First-principles data

HgCd4F10 (R-3m) by r2SCAN meta-GGA -> occupation n_5d per Hg atom 9.9, barycentre of the filled part of the Hg 5d band referenced to the valence band edge Ev -3.23 eV, occupation n_4d per Cd atom 10, barycentre of the filled part of the Cd 4d band referenced to the valence band edge Ev -4.83 eV, occupation n_2p per F atom 5.8, barycentre of the filled part of the F 2p band referenced to the valence band edge Ev -1.93 eV
ordered Ti₂Hg₀.₅Cd₀.₅N (No. 187) by r2SCAN meta-GGA -> occupation n_2p per N atom 4.2, centroid of the occupied N 2p PDOS (EF = 0) -5.63 eV
Cr2Pd8As (Immm) by r2SCAN meta-GGA -> occupation n_3d per Cr atom 4.8, centroid of the occupied Cr 3d PDOS (EF = 0) -1.62 eV, occupation n_4d per Pd atom 9.3, centroid of the occupied Pd 4d PDOS (EF = 0) -2.85 eV, occupation n_4s per As atom 1.6, centroid of the occupied As 4s PDOS (EF = 0) -12.36 eV
C13H18BrClO3 (P21) by r²SCAN+rVV10 -> occupation n_4p per Br atom 5.1, barycentre of the filled part of the Br 4p band referenced to the valence band edge Ev -0.97 eV, occupation n_3p per Cl atom 5.2, barycentre of the filled part of the Cl 3p band referenced to the valence band edge Ev -1.47 eV
FeAl2I8 (C2/m) by r²SCAN+U+rVV10 -> occupation n_3d per Fe atom 6.3, barycentre of the filled part of the Fe 3d band referenced to the valence band edge Ev -4.04 eV, occupation n_3p per Al atom 1.8, occupation n_5p per I atom 5.3, barycentre of the filled part of the I 5p band referenced to the valence band edge Ev -1.56 eV
O2 Sb1 Y2 (No. 139) by r2SCAN meta-GGA -> occupation n_4d per Y atom 1.4, centroid of the occupied Y 4d PDOS (EF = 0) -4.30 eV, occupation n_5s per Sb atom 1.7, centroid of the occupied Sb 5s PDOS (EF = 0) -8.89 eV, occupation n_5p per Sb atom 3.8, centroid of the occupied Sb 5p PDOS (EF = 0) -1.91 eV
CaCd2F6 (P42/mnm) by r2SCAN meta-GGA -> occupation n_4d per Cd atom 10, barycentre of the filled part of the Cd 4d band referenced to the valence band edge Ev -4.67 eV, occupation n_2p per F atom 5.8, barycentre of the filled part of the F 2p band referenced to the valence band edge Ev -1.64 eV
Mg8 Ni1 Rh2 (No. 12) by r2SCAN meta-GGA -> occupation n_3d per Ni atom 9.1, centroid of the occupied Ni 3d PDOS (EF = 0) -1.37 eV, occupation n_4d per Rh atom 9.0, centroid of the occupied Rh 4d PDOS (EF = 0) -2.13 eV
Pd1 Ru2 Ti3 (No. 123) by r2SCAN meta-GGA -> occupation n_3d per Ti atom 2.8, centroid of the occupied Ti 3d PDOS (EF = 0) -2.70 eV, occupation n_4d per Ru atom 7.4, centroid of the occupied Ru 4d PDOS (EF = 0) -3.22 eV, occupation n_4d per Pd atom 9.2, centroid of the occupied Pd 4d PDOS (EF = 0) -4.14 eV
In1 N2 Sb1 Sc4 (No. 187) by r2SCAN meta-GGA -> occupation n_3d per Sc atom 1.7, centroid of the occupied Sc 3d PDOS (EF = 0) -2.60 eV, occupation n_5s per In atom 1.2, centroid of the occupied In 5s PDOS (EF = 0) -5.19 eV, occupation n_5p per In atom 2.3, centroid of the occupied In 5p PDOS (EF = 0) -2.19 eV
RbGeBr3 (R3m) by r²SCAN+rVV10 -> occupation n_4p per Rb atom 6.0, barycentre of the filled part of the Rb 4p band referenced to the valence band edge Ev -11.83 eV, occupation n_4s per Ge atom 1.9, barycentre of the filled part of the Ge 4s band referenced to the valence band edge Ev -7.44 eV, occupation n_4p per Ge atom 1.8, occupation n_4p per Br atom 5.4
Co1 Na1 O6 Sm1 W1 (No. 4) by r²SCAN+U -> occupation n_2p per O atom 5.0, barycentre of the filled part of the O 2p band referenced to the valence band edge Ev -3.02 eV
Li3SnV4O12 (P1) by r²SCAN+U -> occupation n_2p per O atom 4.9, barycentre of the filled part of the O 2p band referenced to the valence band edge Ev -3.90 eV
Al1 Mn1 S4 Sc1 (No. 74) by r2SCAN meta-GGA -> occupation n_3d per Mn atom 5.3, barycentre of the filled part of the Mn 3d band referenced to the valence band edge Ev -2.91 eV, occupation n_3d per Sc atom 1.6, occupation n_3p per Al atom 1.6, occupation n_3p per S atom 4.9, barycentre of the filled part of the S 3p band referenced to the valence band edge Ev -3.35 eV
Co6 Ga2 Hf3 (No. 229) by r2SCAN meta-GGA -> occupation n_4p per Ga atom 2.7, centroid of the occupied Ga 4p PDOS (EF = 0) -3.67 eV
Sn1 Ti6 Zn1 (No. 187) by r2SCAN meta-GGA -> occupation n_5p per Sn atom 3.3, centroid of the occupied Sn 5p PDOS (EF = 0) -3.20 eV
N6 Pm3 Pr1 Sm2 (No. 12) by r2SCAN meta-GGA -> occupation n_5d per Pr atom 1.5, barycentre of the filled part of the Pr 5d band referenced to the valence band edge Ev -1.81 eV, occupation n_5d per Pm atom 1.5, barycentre of the filled part of the Pm 5d band referenced to the valence band edge Ev -1.78 eV, occupation n_5d per Sm atom 1.5, barycentre of the filled part of the Sm 5d band referenced to the valence band edge Ev -1.77 eV
Cu1 La2 O6 Ru1 (No. 2) by r²SCAN+U -> occupation n_4d per Ru atom 5.8, barycentre of the filled part of the Ru 4d band referenced to the valence band edge Ev -4.00 eV, occupation n_2p per O atom 4.9, barycentre of the filled part of the O 2p band referenced to the valence band edge Ev -4.01 eV
F1 Lu1 O3 Se1 (No. 11) by r2SCAN meta-GGA -> occupation n_2p per O atom 4.9, barycentre of the filled part of the O 2p band referenced to the valence band edge Ev -2.68 eV, occupation n_2p per F atom 5.6, barycentre of the filled part of the F 2p band referenced to the valence band edge Ev -3.72 eV
B2 Be3 Mo2 (No. 12) by r2SCAN meta-GGA -> occupation n_4d per Mo atom 5.2, centroid of the occupied Mo 4d PDOS (EF = 0) -3.28 eV, occupation n_2p per B atom 2.4, centroid of the occupied B 2p PDOS (EF = 0) -4.80 eV
Bi1 Ga2 In6 (No. 12) by r2SCAN meta-GGA -> occupation n_5s per In atom 1.3, centroid of the occupied In 5s PDOS (EF = 0) -4.54 eV, occupation n_5p per In atom 1.6, centroid of the occupied In 5p PDOS (EF = 0) -3.68 eV, occupation n_4s per Ga atom 1.2, centroid of the occupied Ga 4s PDOS (EF = 0) -5.77 eV
Hf3 N1 Ti1 (No. 221) by r2SCAN meta-GGA -> occupation n_5d per Hf atom 2.9, centroid of the occupied Hf 5d PDOS (EF = 0) -1.84 eV, occupation n_3d per Ti atom 2.7, centroid of the occupied Ti 3d PDOS (EF = 0) -0.89 eV, occupation n_2p per N atom 4.1, centroid of the occupied N 2p PDOS (EF = 0) -5.06 eV
Al1 Hf1 N1 Y2 (No. 123) by r2SCAN meta-GGA -> occupation n_2p per N atom 4.1, centroid of the occupied N 2p PDOS (EF = 0) -4.47 eV
Ga2 Hf1 Pd9 (No. 123) by r2SCAN meta-GGA -> occupation n_5d per Hf atom 2.7, centroid of the occupied Hf 5d PDOS (EF = 0) -3.10 eV, occupation n_4d per Pd atom 9.3, centroid of the occupied Pd 4d PDOS (EF = 0) -2.79 eV, occupation n_4s per Ga atom 1.3, centroid of the occupied Ga 4s PDOS (EF = 0) -6.17 eV
Mo4 Ru1 Zr9 (No. 194) by r2SCAN meta-GGA -> occupation n_4d per Zr atom 3.0, centroid of the occupied Zr 4d PDOS (EF = 0) -1.64 eV, occupation n_4d per Mo atom 5.3, centroid of the occupied Mo 4d PDOS (EF = 0) -2.01 eV, occupation n_4d per Ru atom 7.5, centroid of the occupied Ru 4d PDOS (EF = 0) -2.80 eV
Y8Si3PTe4 (R-3m) by r²SCAN+rVV10 -> occupation n_4d per Y atom 2.0, occupation n_3p per Si atom 3.3, centroid of the occupied Si 3p PDOS (EF = 0) -1.65 eV, occupation n_3p per P atom 4.0, centroid of the occupied P 3p PDOS (EF = 0) -3.00 eV, occupation n_5s per Te atom 1.6
Sr2PbSe3 (Immm) by r²SCAN+rVV10 -> occupation n_6s per Pb atom 2.0, barycentre of the filled part of the Pb 6s band referenced to the valence band edge Ev -6.83 eV, occupation n_6p per Pb atom 1.6, occupation n_4p per Se atom 5.2, barycentre of the filled part of the Se 4p band referenced to the valence band edge Ev -1.55 eV
Ba2 Cu1 S5 Te1 (No. 36) by r²SCAN+rVV10 -> occupation n_5p per Ba atom 6.0, barycentre of the filled part of the Ba 5p band referenced to the valence band edge Ev -12.18 eV, occupation n_3d per Cu atom 9.5, barycentre of the filled part of the Cu 3d band referenced to the valence band edge Ev -2.48 eV, occupation n_5s per Te atom 1.9, barycentre of the filled part of the Te 5s band referenced to the valence band edge Ev -11.62 eV
InTiTe2 (R3m) by r²SCAN+rVV10 -> occupation n_5s per In atom 1.8, centroid of the occupied In 5s PDOS (EF = 0) -4.27 eV, occupation n_5p per In atom 1.2, occupation n_3d per Ti atom 2.8, centroid of the occupied Ti 3d PDOS (EF = 0) -2.07 eV, occupation n_5s per Te atom 1.7
Cu2 Ga3 Y1 (No. 191) by r2SCAN meta-GGA -> occupation n_4d per Y atom 2.2, centroid of the occupied Y 4d PDOS (EF = 0) -2.70 eV, occupation n_3d per Cu atom 9.7, centroid of the occupied Cu 3d PDOS (EF = 0) -4.01 eV, occupation n_4s per Ga atom 1.0, centroid of the occupied Ga 4s PDOS (EF = 0) -7.56 eV
Co2 Fe1 V1 (No. 123) by r2SCAN meta-GGA -> occupation n_3d per V atom 3.9, centroid of the occupied V 3d PDOS (EF = 0) -2.68 eV, occupation n_3d per Fe atom 6.8, centroid of the occupied Fe 3d PDOS (EF = 0) -2.92 eV, occupation n_3d per Co atom 7.9, centroid of the occupied Co 3d PDOS (EF = 0) -2.39 eV
Cd₂ZrF₈·6H₂O (No. 15) by r²SCAN+rVV10 -> occupation n_1s per H atom 0.3, barycentre of the filled part of the H 1s band referenced to the valence band edge Ev -6.29 eV, occupation n_2p per F atom 5.6, barycentre of the filled part of the F 2p band referenced to the valence band edge Ev -2.35 eV